Simulation summary

crystal & functional & remark & result \\
\hline
Σ9 (221)[1-10] symmetric tilt grain boundary in bcc Nb & PBEsol & the same calculation in r2SCAN missed its lab check & GB energy 1.329 J/m^2 \\
(41$\bar{5}$1) twin in WC-type TaN & RPBE & not checked against measurements; a lower structure may exist & GB energy 2.690 J/m^2 \\
[010]-tilt symmetric (109) grain boundary in MoSi$_{2}$ (C11b structure) & r2SCAN & not checked against measurements & GB energy 1.948 J/m^2; V$_{exc}$ per unit area 0.25 Å \\
the Σ81 (778)[1-10] symmetric tilt grain boundary in bcc W & RPBE & the same calculation in r2SCAN missed its lab check & GB energy 2.382 J/m^2 \\